| formula | symmetry | case | functional | remark | result | experiment |
|---|---|---|---|---|---|---|
| HfSiO4 | F-43m | - | HSE06@PBE | - | calculated band gap 6.41 eV | HfSiO4 (amorphous): band gap = 6.0 eV |
| antiperovskite Fe3AlC | - | - | DFT (PBEsol) | - | density of states within about 0.2 eV of the Fermi level 1.015 states/eV per atom; spin polarisation near the Fermi level -49.63 %; largest spin moment on one atom 1.026 μB | - |
| FeNi | Pm-3m | - | SevenNet-0 (machine-learned potential) | without LO-TO splitting | highest zone-center phonon frequency 275 cm⁻¹ | - |
| spinel CdRh2O4 | - | fixed ZnRh2O4 cell | revPBE | - | calculated smallest direct gap 0.961 eV | - |
| GeSe | P6_3/mmc | - | DFT-LDA | doubtful: it includes the strain energy of another functional's geometry | energy relative to the rocksalt structure 81.47 meV/atom | - |
| Fe2CoNi | Pmm2 | strained +1.2% in shear between [001] and [010] | DFT (PBE) | - | net magnetic moment 1.82 μB per atom | - |
| Cs2AuCoF6 | Fm-3m | - | DFT (PBEsol) | - | formation energy -1.92 eV per atom | - |
| ZnPbZr2S6 | Pmm2 | - | PET-MAD-S 1.6 (machine-learned potential) | - | volume 27.2 Å³ per atom | - |